According to HSE, a neutral Sc-on-In antisite (13-fold site) in tetragonal In₃Sc₂Sr (space group #123) (24-atom simulation cell) has an average DOS within approximately ±0.4 eV of the Fermi level of 0.659 states/eV per atom.

According to GGA-PBEsol, a neutral vacant I site (2-fold site) in rhombohedral In₂YRbI₆ (space group #146) (30-atom supercell, referenced to the pure elements) has a defect formation energy of 2.93 eV.

At the HSE level, a neutral N interstitial in Zr5N5O2 (space group C2/m) (36-atom cell, from the pure elements) (remark: doubtful: it includes the strain energy of another functional's geometry) shows a defect formation energy of 2.46 eV.

At the GGA-PBEsol level, Co substituting for Ni in cubic Ni₄ScMg (space group #216) (1 of 16 replaced) shows a substitution energy E_sub of 0.47 eV.

At the r²SCAN level, the (110) cubic AlIrZrMg surface (space group #216) (slab thickness = 6.8 Å) shows an average nearest-neighbor distance ⟨d_NN⟩ of 2.644 Å, an extent of the slab's atomic coordinates along the surface normal of 6.492 Å and a minimum interatomic distance of 2.570 Å.

At the r2SCAN+rVV10 level, Be substituting for Ni in B20 nickel monosilicide (space group #198) (1 of 16 replaced) shows a substitution energy E_sub of 2.34 eV.

At the GGA-PBEsol level, the (110) tetragonal Al₄NiPtRu₂ surface (space group #123) (slab thickness = 8.5 Å) shows an average DOS within approximately ±0.2 eV of the Fermi level of 0.495 states/eV per atom.

According to r²SCAN, neutral B at an interstitial site in hexagonal Mo₂WC₃ (space group #189) (36-atom simulation cell) has a greatest distance moved by any host atom of 0.062 Å.